DFT results

crystal	symmetry	method	density of states at the Fermi energy [per eV per atom]
ScMgRh₅P₂	P4/mmm, no. 123	r2SCAN	0.67
Cu₃SnO₄	I4̄2m, no. 121	r²SCAN+U	0.19
NbNi₇As₂	I4/mmm, no. 139	r2SCAN	0.46
Ag₅Al₂	P1̄, no. 2	r2SCAN	0.25